{"formula": "Mg4Pd9AuP4", "sg": "Cm", "case": "far pair", "xc": "HSE06", "remark": "doubtful: it includes the strain energy of another functional's geometry", "E_int of the pair (< 0 for attraction) [eV]": 0.726}
{"formula": "triclinic intermetallic CaPdZn₁₁", "sg": "P-1", "case": "Ag replacing Zn (Ag_Zn) (next to 1 Ca, 1 Pd and 12 Zn), sublattice concentration 1/22", "xc": "r2SCAN", "density of states N(E) averaged over approximately EF ± 0.4 eV [states/eV per atom]": 0.315}
{"formula": "trigonal AsBeHSr", "sg": "P3m1", "case": "neutral H interstitial (Hᵢ), 36-atom simulation cell, with respect to the elemental phases", "xc": "PBEsol", "E_form [eV]": 1.3}
{"formula": "CsRbH2", "sg": "P4/mmm", "case": "neutral Rb vacancy, 32-atom cell", "xc": "r2SCAN", "average outward displacement of the defect's nearest neighbors [Å]": 0.154, "maximum host-atom displacement [Å]": 0.396}
{"formula": "tetragonal intermetallic Ta₂Ni₃", "sg": "P4/nmm", "case": "Hf replacing Ta (Hf_Ta) (10-fold site), sublattice concentration 1/16", "xc": "PBEsol", "density of states N(E) averaged over approximately EF ± 0.4 eV [states/eV per atom]": 0.509}
{"formula": "cubic intermetallic Fe₁₂CoNi₃", "sg": "Pm-3m", "xc": "HSE06", "computed bandgap [eV]": 0.0}
{"formula": "rhombohedral intermetallic W₄Cr₉", "sg": "R-3m", "xc": "r²SCAN+rVV10", "computed bandgap [eV]": 0.0}
{"formula": "rhombohedral intermetallic Ta₂Mo₃", "sg": "R-3m", "case": "neutral Ta on the Mo site (Ta_Mo) (next to 4 Mo and 4 Ta), simulation box of 35 atoms", "xc": "r²SCAN+SOC", "density of states N(E) averaged over approximately EF ± 0.4 eV [states/eV per atom]": 0.503}